First-principles data

With EAM (force field), we obtain for Ta₂Mo₂Co₁₁Ni intermetallic (No. 38) (biaxial ε_∥ = -1.5%, (001) plane) a V/N of 12.1 A^3/atom.

With PW91, we obtain for Ni2CuSn (Fm-3m) a N(E) within ~0.2 eV of E_F of 0.521 states/eV per atom and a mean Fermi speed of 6.451 10⁵ m/s.

With PET-MAD-S 1.6 (machine-learned potential), we obtain for B2 CdY (Pm-3m) (remark: without LO-TO splitting) a highest Γ-point phonon frequency of 131 cm^-1.

With PBEsol, we obtain for Zr₃Al intermetallic (No. 223) a N(E) within ~0.2 eV of E_F of 1.104 states/eV per atom.

With PBE, we obtain for As₈Mg₄SiSn₃ (No. 156) an elastic constant C33 of 77.06 GPa and an elastic constant C44 of 13.93 GPa.

With LDA (VWN), we obtain for the tantalum phosphide TaP (No. 187) a N(E) within ~0.2 eV of E_F of 0.158 states/eV per atom and a mean Fermi speed of 4.122 10⁵ m/s.

Calculations on ordered SnS₀.₂₅Se₀.₇₅ (No. 6) (-1% axial strain in the [001] direction) with rev-vdW-DF2 yield an effective mass of electrons of 0.19 m_e.

With PBEsol, we obtain for ordered Sn₀.₅Si₀.₅O₂ (No. 186) (same cell size and shape as SiGeO₄) (remark: doubtful) a hole conductivity effective mass (directional harmonic mean) of 3.168 m_e.

Calculations on Ba2ZrTiO6 (Pmm2) (+1% biaxial strain in the (010) plane) with mBJ (remark: doubtful) yield a hole conductivity effective mass (directional harmonic mean) of 1.633 m_e.

With PBEsol, we obtain for Pd4Ag5Sn3 (P3m1) a calculated density of 10.77 g/cm^3, a mean distance to the closest neighbouring atom of 2.750 Å, a length of lattice vector a of 4.580 Å, a lattice parameter c of 11.22 Å and a mean first-shell distance ⟨R⟩ for the Pd site of 2.924 Å.

Calculations on the lead niobium tin oxide Pb₂NbSnO₆ (No. 123) with SevenNet-l3i5 (machine-learned potential) (remark: without LO-TO splitting) yield a highest Γ-point phonon frequency of 599 cm^-1.

Calculations on ScPtSn₂ intermetallic (No. 123) with MACE-MPA-0 (machine-learned potential) yield an elastic constant C44 of 27.75 GPa and a Poisson's ratio from the Hill-averaged bulk and shear moduli of 0.394.